Computed values

amorphous In-Zn oxide (In:Zn = 2:1), In atom (bonded to 5 O; 3.76 Å from the defect) at an O vacancy holding one H (charge +1; as H on metal; the missing O was bonded to 2 In and 2 Zn; nearest metals Zn at 1.8 Å, Zn at 2.0 Å, In at 2.1 Å, In at 3.0 Å and In at 3.7 Å) | LAK on r2SCAN geometries (remark: such values missed their lab check, which had only other elements; a learned potential made the glass; includes a lasting rearrangement of the glass) | ¹¹⁵In quadrupolar coupling constant C_Q 125 MHz
amorphous In-Ga-Zn oxide (In:Ga:Zn = 3:2:1), In atom (bonded to 7 O; to 6 O without the defect; 2.65 Å from the defect) at interstitial H (charge +1; as a hydroxyl; nearest metals In at 2.6 Å, In at 2.7 Å, In at 2.7 Å, Ga at 2.8 Å and In at 3.0 Å) | DFT (r2SCAN) (remark: such values missed their lab check, which had only other elements; a learned potential made the glass; the sign means little, as η is near 1) | ¹¹⁵In quadrupolar coupling constant C_Q 279 MHz | asymmetry parameter of the nuclear quadrupole interaction 0.93
am-In$_2$O$_3$, In atom (bonded to 5 O; 3.14 Å from the defect) at interstitial H (charge -1; as a hydroxyl; nearest metals In at 2.5 Å, In at 2.6 Å, In at 2.8 Å, In at 2.8 Å and In at 3.0 Å) | LAK on r2SCAN geometries (remark: such values missed their lab check, which had only other elements; a learned potential made the glass; it may ionize in a larger cell; metals trap two of the electrons, and in HSE06 such forms are almost never as stable as charge +1; includes a lasting rearrangement of the glass) | ¹¹⁵In quadrupolar coupling constant C_Q -227 MHz
non-crystalline In–Ga–Zn oxide with [In]:[Ga]:[Zn] = 2:3:1, In atom (bonded to 5 O; 2.65 Å from the defect) at interstitial H (charge +1; as a hydroxyl; nearest metals Ga at 2.4 Å, Ga at 2.5 Å, In at 2.7 Å, Ga at 2.9 Å and Ga at 3.0 Å) | DFT (r2SCAN) (remark: such values missed their lab check, which had only other elements; a learned potential made the glass) | ¹¹⁵In quadrupolar coupling constant C_Q 254 MHz | asymmetry parameter of the nuclear quadrupole interaction 0.88
amorphous oxide of In and Zn in the atomic ratio 1:1, In atom (bonded to 5 O; 3.71 Å from the defect) at interstitial H (charge -1; as H on metal; nearest metals In at 1.8 Å, In at 1.9 Å, Zn at 2.9 Å, Zn at 3.0 Å and Zn at 3.2 Å) | DFT (r2SCAN) (remark: such values missed their lab check, which had only other elements; a learned potential made the glass; usually not the lowest form at this charge) | ¹¹⁵In quadrupolar coupling constant C_Q 132 MHz | asymmetry parameter of the nuclear quadrupole interaction 0.85
amorphous oxide of In and Zn in the atomic ratio 5:1, In atom (bonded to 5 O at 2.05 to 2.50 Å), defect-free, quenched sample 7 | LAK on r2SCAN geometries (remark: such values missed their lab check, which had only other elements; a learned potential made the glass) | ¹¹⁵In quadrupolar coupling constant C_Q 193 MHz
amorphous oxide of In and Ga in the atomic ratio 1:1, In atom (bonded to 5 O; 3.31 Å from the defect) at an O vacancy holding two H (charge +2; as one H on metal and a hydroxyl; the missing O was bonded to 2 In and 2 Ga; nearest metals Ga at 2.0 Å, In at 2.3 Å, Ga at 2.3 Å, In at 3.0 Å and In at 3.3 Å) | LAK on r2SCAN geometries (remark: such values missed their lab check, which had only other elements; a learned potential made the glass) | ¹¹⁵In quadrupolar coupling constant C_Q -140 MHz
amorphous In-Ga-Zn oxide (In:Ga:Zn = 10:1:1), In atom (bonded to 6 O at 2.11 to 2.41 Å), defect-free, quenched sample 6 | r2SCAN with semicore states (remark: such values missed their lab check, which had only other elements; a learned potential made the glass) | ¹¹⁵In quadrupolar coupling constant C_Q 360 MHz